DFT results

With B3LYP-D4/C-PCM with 12 explicit outer waters, we obtain for aqueous [Mo(C2O4)(OH)2(H2O)2] (octahedral, triplet, ligand bound by 2 carboxyl O; ligand, in any protonation state: oxalate) a mean bond length from Mo to the ligand's carboxyl O of 2.090 Å, a mean bond length from Mo to hydroxide of 1.919 Å, a mean bond length from Mo to water of 2.141 Å, a number of hydrogen bonds donated to the outer waters of 4 and a number of hydrogen bonds accepted from the outer waters of 5.